{"formula": "NbMoSe3S", "sg": "P3m1", "xc": "PBE+D3(BJ)", "total DOS at the Fermi energy [states/eV per atom]": 0.507}
{"formula": "γ-TiCu", "sg": "P4/nmm", "case": "-0.5% biaxial strain in the (100) plane", "xc": "WC", "total DOS at the Fermi energy [states/eV per atom]": 0.613, "mean carrier speed at the Fermi energy [10⁵ m/s]": 3.896}
{"formula": "Fe2Co2PdPtMnNi", "sg": "R3m", "xc": "r2SCAN", "total DOS at the Fermi energy [states/eV per atom]": 0.711, "spin polarization around the Fermi energy [%]": -54.03, "largest local magnetic moment (spin contribution) [μ_B]": 3.665}
{"formula": "Al", "case": "-2.4% biaxial strain parallel to (110)", "xc": "LDA", "total DOS at the Fermi energy [states/eV per atom]": 0.403, "mean carrier speed at the Fermi energy [10⁵ m/s]": 14.78}
{"formula": "Mn2FeCo", "sg": "P4/mmm", "xc": "SCAN", "total DOS at the Fermi energy [states/eV per atom]": 0.470, "mean carrier speed at the Fermi energy [10⁵ m/s]": 3.589, "spin polarization around the Fermi energy [%]": 69.57, "largest local magnetic moment (spin contribution) [μ_B]": 2.972}
{"formula": "monoclinic NbTe2", "sg": "C2/m", "case": "at 6 GPa", "xc": "PBE+D3(BJ)", "total DOS at the Fermi energy [states/eV per atom]": 0.388}
{"formula": "fluorite-type NiSi2", "case": "+3% biaxial strain parallel to (111)", "xc": "r2SCAN", "total DOS at the Fermi energy [states/eV per atom]": 0.288, "mean carrier speed at the Fermi energy [10⁵ m/s]": 6.570, "⟨σ_∥⟩ (tension positive) [GPa]": 8.233}
{"formula": "WVS2Te2", "sg": "P3m1", "case": "+1.5% biaxial strain parallel to (0001)", "xc": "LDA", "total DOS at the Fermi energy [states/eV per atom]": 0.409, "spin polarization around the Fermi energy [%]": -60.83, "largest local magnetic moment (spin contribution) [μ_B]": 0.559}
{"formula": "Ni2GeSi", "sg": "P21/m", "case": "P = 8 GPa", "xc": "PBE", "total DOS at the Fermi energy [states/eV per atom]": 0.247}
{"formula": "zeta′-Ag2Ga", "xc": "PBE+D3(BJ)", "remark": "doubtful", "total DOS at the Fermi energy [states/eV per atom]": 0.354}
{"formula": "AlRe3", "sg": "Fm-3m", "xc": "PBEsol", "remark": "doubtful", "total DOS at the Fermi energy [states/eV per atom]": 0.968, "mean carrier speed at the Fermi energy [10⁵ m/s]": 3.294}
{"formula": "RuCoAl2", "sg": "P4/mmm", "xc": "PBEsol", "total DOS at the Fermi energy [states/eV per atom]": 0.559, "mean carrier speed at the Fermi energy [10⁵ m/s]": 3.926}
{"formula": "TaSe2", "case": "sheet", "xc": "LDA", "total DOS at the Fermi energy [states/eV per atom]": 0.709}
{"formula": "Ce2GaScO6", "sg": "P4/mmm", "case": "at 10 GPa", "xc": "LDA", "total DOS at the Fermi energy [states/eV per atom]": 2.485, "spin polarization around the Fermi energy [%]": 100, "largest local magnetic moment (spin contribution) [μ_B]": 0.973}
{"formula": "Cu5AgSn2", "sg": "Pmm2", "case": "on the lattice of Cu5NiSn2", "xc": "r2SCAN", "total DOS at the Fermi energy [states/eV per atom]": 0.259}
{"formula": "YCd2Si2", "sg": "P-3m1", "case": "cell parameters taken from YAl2Si2", "xc": "PBEsol", "total DOS at the Fermi energy [states/eV per atom]": 0.333}